[r2SCAN] Al4Ni3Pt [I4/mmm], neutral Ni monovacancy (VNi) (next to 8 Al, 5 Ni and 1 Pt), simulation box of 32 atoms: density of states within about 0.4 eV of the Fermi level = 0.413 states/eV per atom
[PBEsol] Fe2CoPd [P4/mmm], Pt substituting for Pd (site 1 of 2), 16.7% Pt: density of states within about 0.4 eV of the Fermi level = 0.828 states/eV per atom, spin polarisation near the Fermi level = -59.54 %, net spin moment of the cell = 46.21 μB, largest spin moment on one atom = 3.011 μB
[PBEsol] AsCNb3 [Cmcm]: density of states within about 0.4 eV of the Fermi level = 0.567 states/eV per atom
[OFR2] S3Sc4Se [Pm-3m], neutral Se monovacancy (VSe), simulation box of 32 atoms: density of states within about 0.4 eV of the Fermi level = 0.607 states/eV per atom
[PBEsol] Ta3V2N5 [P-6m2]: density of states within about 0.4 eV of the Fermi level = 0.137 states/eV per atom
[PBEsol] SrZn [Pnma], neutral Zn monovacancy (VZn), simulation box of 32 atoms: density of states within about 0.4 eV of the Fermi level = 0.908 states/eV per atom
[LDA] Pt5Pd2Zn [Pbam], Fe substituting for Pd, 1 in 8: density of states within about 0.4 eV of the Fermi level = 1.054 states/eV per atom, spin polarisation near the Fermi level = -0.88 %, net spin moment of the cell = 4.531 μB, largest spin moment on one atom = 3.125 μB
[HSE12] CrB-type strontium monogermanide [Cmcm], Ba-on-Sr substitution (BaSr), substituted fraction x = 1/16: density of states within about 0.4 eV of the Fermi level = 0.246 states/eV per atom
[HSEsol] CrIr3 [Pm-3m]: density of states within about 0.4 eV of the Fermi level = 0.514 states/eV per atom, spin polarisation near the Fermi level = 35.77 %, largest spin moment on one atom = 2.866 μB
[HSE06] AsCa2Cu2P [P-6m2]: density of states within about 0.4 eV of the Fermi level = 0.058 states/eV per atom
[r2SCAN+rVV10] CrRhNi2 [F222], neutral Ni vacancy (site 1 of 2), 32-atom cell (remark: doubtful): density of states within about 0.4 eV of the Fermi level = 1.102 states/eV per atom, spin polarisation near the Fermi level = -0.91 %, net spin moment of the cell = 0.713 μB, largest spin moment on one atom = 2.675 μB
[SOGGA] Co3ZnGa2 [P4/mmm], Fe substituting for Co (next to 8 Ga), 1 in 12: density of states within about 0.4 eV of the Fermi level = 0.765 states/eV per atom